rev-vdW-DF2 gives Al(C2H5)I2 adsorbed on the Al/Sc-terminated Al3Sc(111) surface (remark: this method missed its lab check on binding energies; some starts fell apart, so it may be short-lived) a ΔG_ads (harmonic approximation, 200 °C, 10 Pa) of -0.96 eV, a ΔG_ads (harmonic approximation, 300 °C, 10 Pa) of -0.68 eV and a ΔG_ads (harmonic approximation, 400 °C, 10 Pa) of -0.41 eV.
RPBE//rev-vdW-DF2 predicts that adsorbed C2H2 on Si-terminated TaSi2(10-12) (remark: the same calculation in rev-vdW-DF2 missed its lab check on binding energies) has a ΔG_ads (harmonic approximation, 200 °C, 10 Pa) of -0.68 eV, a ΔG_ads (harmonic approximation, 300 °C, 10 Pa) of -0.42 eV and a ΔG_ads (harmonic approximation, 400 °C, 10 Pa) of -0.16 eV.
rev-vdW-DF2 predicts that MoOF4 on Mo(110) (remark: this method missed its lab check on binding energies) has a ΔG_ads (harmonic approximation, 200 °C, 10 Pa) of -2.24 eV, a ΔG_ads (harmonic approximation, 300 °C, 10 Pa) of -1.96 eV and a ΔG_ads (harmonic approximation, 400 °C, 10 Pa) of -1.69 eV.
r2SCAN+rVV10//rev-vdW-DF2 gives HCHO on Ru(10-15) (remark: the same calculation in rev-vdW-DF2 missed its lab check on binding energies) a ΔG_ads (harmonic approximation, 200 °C, 10 Pa) of -0.82 eV, a ΔG_ads (harmonic approximation, 300 °C, 10 Pa) of -0.58 eV and a ΔG_ads (harmonic approximation, 400 °C, 10 Pa) of -0.33 eV.